compound  symmetry  case  method  net magnetic moment [μB per atom]  observed
PtFe4Ni3  C2, monoclinic  ε = +4.5% along [100], all other strain components zero  HSE  1.9  -
NbFe2  Fd-3m, cubic  constrained to the LuFe2 lattice  r2SCAN+rVV10  1.5  -
NaBaVF6  P312, trigonal  -  HSE  0.2  -
PuSe2  P4/nmm  +0.5% biaxial strain in the (001) plane  r²SCAN  1.6  -
VSn2PtS8  P2/m, monoclinic  ε = -3.6% along [100], all other strain components zero  vdW-DF-cx  0.1  -
CrBiO3  Pm-3m, cubic  constrained to the TiBiO3 lattice  r²SCAN  0.6  unstrained CrBiO3 (C2/c): saturation moment per atom = 0.01 μB (in a saturating field, approximate weak net moment of antiferromagnet, below 120 K)
C12H12Br2Cl2CuN2  P-1  -1.5% biaxial strain in the (001) plane  HSE06+D3  0.0  -
RuF2Cl2  Cmmm, orthorhombic  constrained to the RuF2Br2 lattice  MS-PBEl  0.4  -
CoRu  P-3m1  on the lattice of CoFe  LDA  0.5  -
NbCo2Pt  P4/mmm, tetragonal  constrained to the VCo2Pt lattice  optB86b-vdW+SOC  0.2  -
MnCoSn2  P6/mmm  spins up-up-down  PBEsol+SOC  0.2  -
V4Mo3Ni  P4/mmm, tetragonal  -  LDA  0.0  -
Ir2PtMn  Pmmm  -  HSE  0.0  -
MoSn2S4Se2  C2/m, monoclinic  -  r2SCAN+rVV10  0.2  -
LaCuSb2O7Cl  P4/mmm, tetragonal  -  HSE  0.1  -
NaReF6  Fm-3m, cubic  -  r²SCAN  0.3  -